First-principles data

With GGA-PBEsol, we obtain for Zr7AlN2 in Fm-3m a formation enthalpy of -0.9 eV per atom.